First-principles data

When substitutional Ti on the Hf site in ferroelectric orthorhombic HfO2 (total spin moment of 0 μB in the 0 charge state and 1 μB in the -1 charge state) is calculated with HSE, the transition level above valence band (0/-1) is 3.72 eV and the transition level below conduction band (0/-1) is 2.36 eV.
We ran DD-r2SCAN on the complex formed by a vacancy and Te at a substitutional site in Si (total spin moment of 1 μB in the -1 charge state and 0 μB in the -2 charge state) (remark: it has rearranged away from the named sites) and found that its transition level above valence band (-1/-2) is 1.03 eV and its transition level below conduction band (-1/-2) is 0.11 eV.
We ran rev-vdW-DF2 on an adatom of H on free-standing monolayer GaTe (remark: the same atoms are lower as another defect; such values missed their lab check) and found that its transition level above valence band (+1/0) is 0.97 eV, its transition level below conduction band (+1/0) is 0.48 eV, its transition level relative to the vacuum level (+1/0) is -4.53 eV, its transition level above valence band (0/-1) is 1.21 eV, its transition level below conduction band (0/-1) is 0.24 eV and its transition level relative to the vacuum level (0/-1) is -4.29 eV.
When Ti at a substitutional site in C (space group No. 227) (most stable geometry for each charge state) is calculated with DD-r2SCAN, the transition level above valence band (+1/0) is 0.18 eV, the pressure coefficient of the transition level's height above the valence band (+1/0) is 0 meV/GPa and the pressure coefficient of the transition level's depth below the conduction band (+1/0) is 6 meV/GPa.
We ran r2SCAN+rVV10+SOC on Cs adatom on free-standing monolayer 2H-WS2 (remark: a shallow level, mostly set by the cell's size; depends on the cell's size; such values missed their lab check) and found that its transition level above valence band (+1/0) is 1.35 eV, its transition level below conduction band (+1/0) is 0.36 eV and its transition level relative to the vacuum level (+1/0) is -4.37 eV.
When Re on Hf's site beside a vacancy of S in free-standing monolayer 1T-HfS2 is calculated with rev-vdW-DF2 (remark: such values missed their lab check), the transition level above valence band (0/-1) is 1.02 eV, the transition level below conduction band (0/-1) is 0.20 eV and the transition level relative to the vacuum level (0/-1) is -5.50 eV.
When an added Al atom in a-Y2O3 (most stable site in each amorphous cell, cell-averaged) is calculated with DD-PBE0 on r2SCAN geometries (remark: not checked against measurements; a learned potential made the glass; charge or spin leaves the guest in some cells; a charge between them is left out, as it didn't stay on the guest), the transition level above valence band (+3/+1) is 4.57 eV.
We ran r²SCAN on F on C's site in 4H-SiC (space group P63mc) (on the quasi-cubic site of C, net spin 0 μB at charge +3 and 1 μB at charge +2, in a metastable form at charge +3) (remark: one charge is never the lowest (negative U); this method missed its lab check) and found that its transition level above valence band (+3/+2) is 0.74 eV and its transition level below conduction band (+3/+2) is 1.87 eV.
We ran HSE on substitutional Be on the Zr site in ZrO2 (space group No. 137) (remark: the host's gap may be too narrow) and found that its transition level above valence band (+4/+3) is 1.09 eV and its transition level below conduction band (+4/+3) is 4.65 eV.
We ran dielectric-dependent range-separated hybrid r2SCAN on free-standing puckered monolayer GeS with two neighboring sulfur vacancies in the same atomic plane (remark: the defect holds the carrier little better than the perfect sheet does; a charge is only barely stable; such values missed their lab check) and found that its transition level above valence band (+2/+1) is 0.12 eV, its transition level below conduction band (+2/+1) is 3.34 eV and its transition level relative to the vacuum level (+2/+1) is -6.02 eV.
When Ar at an interstitial site in rhombohedral BaTiO3 is calculated with G₀W₀@r2SCAN + r2SCAN relaxation energies (remark: the carriers may be the host's own; a lower state may be missing; the guest may have taken a host atom's site; the host's gap is unsure; the carriers probably lie mostly on the host's atoms; not converged with the cell's size; not checked against measurements), the transition level above valence band (+3/+2) is 0.44 eV.
When an added Ru atom in a-Al2SiO5 (most stable site in each amorphous cell, cell-averaged) is calculated with r2SCAN+rVV10 on r2SCAN geometries (remark: not checked against measurements; a learned potential made the glass), the transition level above valence band (+3/+2) is 0.64 eV, the transition level above valence band (+2/+1) is 1.70 eV, the transition level above valence band (+1/0) is 2.28 eV and the transition level above valence band (0/-1) is 3.46 eV.